crystal, symmetry, system, method, remark, result
PbSnSTe, Pmm2, -, DFT-r2SCAN, -, formation energy from the elements -0.40 eV/atom
W₃Ta, P2/m, -, DFT-PBEsol, -, formation energy from the elements -0.08 eV/atom
low quartz (silicon(IV) oxide), -, -, non-SCC DFTB (tight binding), -, energy difference ΔE with respect to the P41212 phase -1.77 meV per atom
ZrSi7C8, Pm, -, PET-OMAD-S+D3(BJ) (machine-learned potential), -, bulk modulus B 203 GPa
SnGe, R3m, +1.6% (0001) biaxial strain, DFT-PBEsol, -, (0001) out-of-plane strain -0.909 %
Pb₃Ti₂SnO₉, Pm, +1.6% axial strain along [010] at fixed cross-section, DFT-PBE, -, "E_strained − E_unstrained 1.570 meV per atom; uniaxial stress (+ tensile, − compressive) 2.499 GPa"
carborundum (SiC), P6̄m2, -, DFT-r2SCAN, doubtful: it includes the strain energy of another functional's geometry, energy difference ΔE with respect to the P3m1 phase 1455 meV per atom
Sr₃Ru₂O₅Br₂, I4/mmm, -, MACE-MPA-0 (machine-learned potential), -, lowest zone-center optical phonon frequency (negative if imaginary) -168.6 cm-1